First-principles data

rhombohedral ordered Mg<sub>0.5</sub>Hg<sub>0.5</sub>Se<sub>0.5</sub>Te<sub>0.5</sub> (R3m, No. 160) | SevenNet-0 (machine-learned potential) | volume: 32 Å³/atom
YCu6Al6 (Immm) | DFT-PBE | formation energy: -0.4 eV/atom
Al3PAs2 (Imm2) | DFT-PBEsol | volume: 22 Å³/atom
SnSSe (P63mc), at 1 GPa | rev-vdW-DF2 | volume: 23 Å³/atom